DFT results

## reaction of IrF6 with CH3CH2OH to form Ir(CH3CH2O)F5 and HF in the gas phase
PW6B95-D3(BJ)//ωB97X-D3(BJ) results
remark: the same calculation in ωB97M-V missed its lab check on transition metals' reaction enthalpies; strong spin-orbit coupling is left out
ΔHr(T = 298 K): -74.3 kJ/mol

## orthorhombic S3Sb2, interstitial Na (Na_i)
HSE06 results
shortest Na–S bond length, q = +1: 2.73 Å